Computed values

With r²SCAN+rVV10, we obtain for an m-ZrO2 (110) slab in vacuum (P21/c, 3 cation layers) (no adsorbates) (remark: not checked against measurements) a surface energy σ (mean of both faces) of 2.01 J/m², a relative energy ΔE referenced to monoclinic P21/c bulk of 1610.6 meV per cation and an abs(E_vac(top face) − E_vac(bottom face)) of 0.10 eV. Calculations on the reaction OH* + BuSH → SBu* + H2O (BuSH = butanethiol) on Cu2O(100) with 5.6 bridging OH per nm² (a model of copper's native oxide) (1.43 nm² cell) with HSE06-D3(BJ)//r²SCAN+rVV10 (remark: r2SCAN+rVV10 missed its lab check on barriers) yield a ΔE‡ (from the adsorbed state) of 0.65 eV and a ΔE_TS (vs. separated reactants) of -0.21 eV. With optB88-vdW//rev-vdW-DF2, we obtain for CHNH2* → NH2* + CH* on the Si-terminated C49-TiSi2(021) surface (a < c < b) (remark: the same calculation in rev-vdW-DF2 missed its lab check) an E_TS − E_IS, with the adsorbed reactant as initial state of 1.09 eV. With B2GP-PLYP-D3(BJ)//ωB97X-D3(BJ), we obtain for gaseous Ru(NH3) (name: ammineruthenium) (remark: not checked against measurements) a vertical photodetachment energy of the anion (loosely associated fragments) of 1.04 eV. Calculations on the recoil ejection of H from the surface of (0001)-oriented beta-Si3N4 with 6.0 NH2 plus 6.0 NH per nm² of surface (single recoil event of 5.363 eV, outermost H knocked outward at 0° to the surface normal, 1 H-N bond to the substrate, 1.50 nm² supercell at 0 K) with r²SCAN molecular dynamics yield a local magnetic moment in the atomic spheres of the H at 1.82 fs of 0.00 μB, a local magnetic moment in the atomic spheres of the H at 4.51 fs of 0.25 μB, a local magnetic moment in the atomic spheres of the H at 8.9 fs of 0.35 μB, a local magnetic moment in the atomic spheres of the H at 15.69 fs of 0.38 μB and a local magnetic moment in the atomic spheres of the H at 23.26 fs of 0.38 μB. Calculations on the reaction Rh(acac)3* → Rh(acac)2* + acac* on Si-terminated MnP-type RhSi(011) (axes b < a < c) precovered with 2.5 N(CH3)2 per nm² (1.58 nm² cell, acac: acetylacetonate) with rev-vdW-DF2 (remark: this method missed its lab check on clean surfaces' barriers; a lower path may have been missed) yield an E_TS − E_IS, with the adsorbed reactant as initial state of 1.23 eV. With rev-vdW-DF2, we obtain for atomic I adsorbed on Si-terminated CoSi2(111) precovered with 7.2 I per nm² (lateral cell area: 1.12 nm²) a shortest I–Si bond length between adsorbate and surface of 2.58 Å and a shortest I–Co bond length between adsorbate and surface of 2.70 Å. Calculations on the formation of AlBr2* and N(CH3)2* from Al(N(CH3)2)Br2* on the Al3Ta(110) surface terminated by aluminum with r²SCAN+rVV10//rev-vdW-DF2 (remark: this method puts whole depositions too far uphill) yield a ΔE of reaction with adsorbates at infinite separation of 0.68 eV. Calculations on one impact of a neutral 35 eV Ar atom on amorphous SiO2 surface with a free OH density of 1.4 nm⁻² (incident along the normal, aimed at a point 0.1 Å from the highest Si atom, on a line that passes 1.28 Å from O at the top and 1.96 Å from H 0.1 Å above the top, slab at 0 K, depths below the host's highest atom, negative above it) with r²SCAN molecular dynamics (remark: one trajectory, not a mean; a learned potential made the glass) yield an increase in potential energy at t = 1 fs of -0.02 eV, an increase in potential energy at t = 6 fs of 0.13 eV, an increase in potential energy at t = 11 fs of 1.40 eV, an increase in potential energy at t = 16.3 fs of 6.27 eV, an increase in potential energy at t = 22.5 fs of 14.26 eV and an increase in potential energy at t = 24 fs of 16.41 eV. Calculations on atomic H adsorbed on Mo(110) precovered with 10.7 Si per nm² (1.12 nm² cell) with rev-vdW-DF2 yield an adsorbate net charge from Bader charge analysis of -0.61 e, an adsorption-induced work function shift Δφ of -0.06 eV and a highest harmonic vibrational frequency of the adsorbate of 2075 cm^-1. Calculations on the gas-phase dissociative ionization e⁻ + Se(OEt) → Se + OEt⁺ (rearranged) + 2 e⁻ with B2GP-PLYP-D3(BJ)//ωB97X-D3(BJ) (remark: not checked against measurements) yield a 0 K thermochemical threshold energy of 8.66 eV. Calculations on WAlB (Cmcm) (r2SCAN structure, axes c < a < b) with LAK yield a G/A (ballistic) across (001) of 0.309 ×10¹⁵ S/m², a G/A (ballistic) across (100) of 0.432 ×10¹⁵ S/m², a G/A (ballistic) across (010) of 0.192 ×10¹⁵ S/m², a G/A (ballistic) across (110) of 0.423 ×10¹⁵ S/m², a G/A (ballistic) across (101) of 0.373 ×10¹⁵ S/m² and a G/A (ballistic) across (011) of 0.304 ×10¹⁵ S/m². Calculations on RP Ba3Hf2O7 (monodomain epitaxial (001) film, misfit strain 0%, I4/mmm symmetry, a ≤ b in the ideal RP setting, at 0 K and constant strain) with PBEsol (remark: not checked against measurements) yield a relative permittivity normal to the film between −1 and +1 MV/cm of 23.3, an out-of-plane ΔP at 1 MV/cm of 1.97 μC/cm2 and a volumetric energy storage density (ESD) at 1 MV/cm applied across the film thickness of 0.99 J/cm³. With CCSD(T)//ωB97X-D3(BJ), we obtain for gaseous PdF3 (name: palladium trifluoride) (remark: not checked against measurements; spin-contaminated) a vertical IP of 12.75 eV. Calculations on WGe2 (tungsten digermanide) (Pnma) (r²SCAN geometry, b < a < c setting) with r²SCAN yield a (ρ₀λ)_a, constant mean free path of 87.5 ×10⁻¹⁶ Ω m², a resistivity–mean free path product for transport along b, constant-λ approximation of 56.6 ×10⁻¹⁶ Ω m², a product of bulk resistivity and electron mean free path for current along c, with constant mean free path of 80.7 ×10⁻¹⁶ Ω m² and a resistivity × mean free path (constant MFP, based on direction-averaged conductivity) of 72.3 ×10⁻¹⁶ Ω m². Calculations on V_O near the a-Al2O3/a-In3GaZn2O8 interface (1.3 Å into the amorphous In3GaZn2O8 from interface 1, total charge +1, reaction: H in the O vacancy → the vacancy + H on a nearby anion) with HSE06 + transition-state theory with a kT/h prefactor (remark: one path at one site in one model; not checked against measurements) yield a log10 of the forward rate constant (s⁻¹) from the ZPE-corrected barrier at 125 °C of -3.9, a log10 of the forward rate constant (s⁻¹) from the ZPE-corrected barrier at 400 °C of 3.2, a log10 k_−1 (k_−1 in s⁻¹, reverse step, ZPE-corrected) at 125 °C of 2.1 and a log10 k_−1 (k_−1 in s⁻¹, reverse step, ZPE-corrected) at 400 °C of 6.8. With harmonic transition-state theory on rev-vdW-DF2, we obtain for the reaction Ti(N(CH3)2)(Cp)* → Ti(Cp)* + N(CH3)2* on Si-terminated TiSi(210) (axes b < c < a) (remark: this method missed its lab check on barriers) a log10(k_f/s⁻¹) at 200 °C of 2.2, a log10(k_f/s⁻¹) at 300 °C of 4.3, a log10(k_f/s⁻¹) at 400 °C of 5.8 and a 300 °C reverse rate constant per site at unit coverages, log10(k/s⁻¹) of 10.6. With r²SCAN ΔSCF on HSE06 geometries, we obtain for a Si atom (bonded to 1 O at 1.68 Å and 3 Si at 2.38 to 2.59 Å; 1.4 Å from the defect's centre; 0.4 Å into the Si0.75Ge0.25 from the interface) at an O vacancy (charge 0; 0.7 Å into the amorphous SiO2 from the interface) in a stack of SiO2/Si0.75Ge0.25(001) strained to Si (remark: atoms' shifts narrowly missed their lab check; one small model of the interface; the alloy is an ordered stand-in; the frozen core made Si's shifts 12% too large in test molecules) an E_B(Si 2p, with defect) − E_B(Si 2p, same atom without defect) of -0.49 eV. Calculations on an antiparallel bilayer of HfS2 on ZrS2 in AbC BaC stacking (sites lettered from the bottom, anions in capitals, strained to a common lattice) with optB86b-vdW (remark: not checked against measurements) yield a change in electrostatic potential from the bottom vacuum to the top vacuum of -24.9 mV, a rigid-layer shear (C) mode frequency of 14.7 cm^-1 and a layer-breathing mode (LBM) frequency for rigid layers of 35.5 cm^-1. Calculations on the reaction Si-N + NH3 → Si-NH2 + H-N of one molecule with one Si-N bond in a-SiCN:H (39 at.% H, Si36N22C28H54) (one representative scissile bond of 1.72 Å making angles of 113° and 121° at N, first shells: 2 N and 2 C around the attacked Si, 3 Si around the leaving N) with rev-vdW-DF2 on r²SCAN+rVV10 geometries (remark: not checked against measurements; the glass is a bond-switching model) yield a ΔE(free molecule + empty glass → pre-reaction complex) of -0.42 eV. With HSE06 on r²SCAN geometries, we obtain for an O atom (bonded to 2 Ga and 1 Zn; 3.10 Å from the defect) at an O vacancy holding one H (charge +1; as H on metal; the missing O was bonded to 3 Ga; nearest metals Ga at 1.7 Å, Ga at 2.0 Å, Ga at 2.2 Å, Ga at 3.5 Å and Ga at 3.5 Å) in amorphous multicomponent oxide with In, Ga and Zn cations in a mole ratio of 1:3:2 (remark: such values missed their lab check; a learned potential made the glass) a ¹⁷O quadrupole coupling C_Q (eQV_zz/h) of 6.06 MHz. With scalar-relativistic r²SCAN, we obtain for an isolated neutral Ag–Ba atom pair (lowest state identified, spin-unrestricted SCF) a ⟨S^2⟩ at 1.4 Å separation of 0.77, a ⟨S^2⟩ at 1.5 Å separation of 0.76, a ⟨S^2⟩ at 1.6 Å separation of 0.76, a ⟨S^2⟩ at 1.8 Å separation of 0.76, a ⟨S^2⟩ at 2 Å separation of 0.75 and a ⟨S^2⟩ at 2.2 Å separation of 0.75. With RPBE//rev-vdW-DF2, we obtain for CH3 on CHC-precovered Rh(111) (4.0 CHC/nm²) (lateral cell area: 1.01 nm²) (remark: the same calculation in rev-vdW-DF2 missed its lab check on clean surfaces; the surface itself rearranges; the layer rearranges into a lower form than its reference) an E_ads (negative if bound) of -1.31 eV and an adsorption energy penalty vs. the clean surface (positive = weaker binding) of 0.10 eV. With binary-encounter-Bethe (BEB) theory on Hartree-Fock orbitals with an ωB97M-V threshold, we obtain for gaseous Zn(NMe2) (name: (dimethylamido)zinc) (remark: not checked against measurements) a peak electron-impact total ionization cross section (TICS) of 11.1 Å² and an electron energy at which the ionization cross section peaks of 75 eV.